First-principles data

trigonal Zr4V2C3N3 (space group P3m1), nickel replacing vanadium (next to 3 C and 3 N), 1 in every 6 substituted; DFT-r2SCAN (remark: doubtful: the cells may be in different spin or electronic states, so their differences needn't come from the stated change); spin polarisation near the Fermi level: 1.61 %; net spin magnetisation per cell: 0.286 μ_B; largest atomic spin magnetic moment: 0.561 μ_B
cubic Cs2OsCl6 (space group Fm-3m), neutral missing chlorine atom, 36-atom supercell; DFT-r2SCAN; spin polarisation near the Fermi level: -91.87 %; net spin magnetisation per cell: 7 μ_B; largest atomic spin magnetic moment: 1.509 μ_B
tetragonal Nb4CrN5 (space group I4/m), (1 0 0) facet, thickness t = 10.3 Å; r²SCAN+rVV10; spin polarisation near the Fermi level: 13.93 %; largest atomic spin magnetic moment: 2.975 μ_B
MnPdTe4, (010)-cut slab, film thickness ca. 8 Å, Miller–Bravais indices {11-20} in the hexagonal parent, Ni substitution at the outermost Mn positions; DFT-HSE06; spin polarisation near the Fermi level: 19.50 %; largest atomic spin magnetic moment: 3.793 μ_B
cubic Rb2LiVF6 (space group Fm-3m); DFT-r2SCAN; spin polarisation near the Fermi level: 100 %; largest atomic spin magnetic moment: 1.881 μ_B
4Hb-TaSe2 (space group P63/mmc), V substituting for Ta (site 2 of 2), 25% V; rVV10 (remark: doubtful); spin polarisation near the Fermi level: -8.44 %; net spin magnetisation per cell: 0.849 μ_B
VNbO4 (space group I-4m2), P substituting for O (next to 1 Nb and 2 V), 1 in 20; DFT-PBEsol; spin polarisation near the Fermi level: 48.18 %; net spin magnetisation per cell: 4.729 μ_B; largest atomic spin magnetic moment: 1.272 μ_B
orthorhombic FeRh2Al8 (space group Immm), (0 0 1) facet, thickness t = 10.7 Å; DFT-PBEsol (remark: not the ground state); spin polarisation near the Fermi level: 7.80 %; largest atomic spin magnetic moment: 0.781 μ_B
orthorhombic V3RuRh4 (space group Amm2), titanium replacing vanadium (site 1 of 3), 1 in every 12 substituted; r²SCAN+rVV10; spin polarisation near the Fermi level: 6.68 %; largest atomic spin magnetic moment: 1.140 μ_B
Co3PtNi2, (001) film, about 10 Å thick, with Ru for the outermost Co; DFT-r2SCAN; spin polarisation near the Fermi level: -56.91 %; largest atomic spin magnetic moment: 2.019 μ_B
hexagonal TaMoRh3Co3 (space group P-6m2), neutral hydrogen interstitial, 24-atom supercell; DFT-PBEsol; spin polarisation near the Fermi level: -1.79 %; net spin magnetisation per cell: 2.704 μ_B; largest atomic spin magnetic moment: 0.347 μ_B
cubic ordered Hf0.5Ti0.5Mn2 (space group F-43m), neutral antisite manganese on the hafnium sublattice, 24-atom supercell; DFT-PBEsol; spin polarisation near the Fermi level: 6.86 %
paramontroseite VO2, zirconium replacing vanadium, 1 in every 8 substituted; r²SCAN+D3(BJ)-ATM; spin polarisation near the Fermi level: 99.34 %; net spin magnetisation per cell: 7 μ_B
tetragonal Fe5Pt2Pd2Ni (space group P4mm), (1 1 0) facet, thickness t = 5.6 Å; DFT-HSE06 (remark: doubtful); spin polarisation near the Fermi level: -29.70 %
monoclinic AgBiF5 (space group C2/c), copper replacing silver, 1 in every 4 substituted; DFT-PBEsol; spin polarisation near the Fermi level: -0.85 %
Rh2PtNi (space group P4/mmm); DFT-r2SCAN (remark: doubtful: the average over energy may be far from the value at the Fermi level itself, and can even change the other way); spin polarisation near the Fermi level: -34.03 %